First-principles data

BaCa3Pd [I4mm], Co substituting for Pd, 1 in 5 by r2SCAN => substitution energy E$_{sub}$ 2.66 eV
rhombohedral Ni$_2$Co$_3$(10$\bar{1}$1) surface [R$\bar{3}$m, rhombohedral], 4.2 Å slab by LDA => net magnetic moment μ 1.30 μ_B/atom
monoclinic Mg$_8$PSe$_7$ [Cm, monoclinic], far configuration by SCAN+rVV10 => net spin magnetisation per cell 2 Bohr magnetons, largest atomic spin magnetic moment 0.327 Bohr magnetons
orthorhombic Ni$_2$CaO$_5$ [Cmcm, orthorhombic], copper replacing nickel (Cu$_{\mathrm{Ni}}$), 25% Cu doping by HISS (remark: not the ground state; doubtful) => net spin magnetisation per cell 7 Bohr magnetons